DFT results

detailed balance with unit sticking on RPBE//rev-vdW-DF2 gives SiH<sub>2</sub>I<sub>2</sub>/δ-Ni<sub>2</sub>Si(100) (Ni-terminated, axes b < a < c) (remark: the same calculation in rev-vdW-DF2 missed its lab check on binding energies; an adsorbate has partly split; some starts fell apart, so it may be short-lived) a log10(k<sub>des</sub>/s⁻¹) at 200 °C of 3.7, a log10(k<sub>des</sub>/s⁻¹) at 300 °C of 6.0 and a log10(k<sub>des</sub>/s⁻¹) at 400 °C of 7.7.
rev-vdW-DF2 predicts that the reaction CH3N(C)CHCH2* → CH3N(C)CHCH* + H* on Al/Co-terminated CoAl(110) (remark: this method missed its lab check; the program warned about an electronic state) has an E<sub>TS</sub> − E<sub>IS</sub>, with the adsorbed reactant as initial state of 0.55 eV.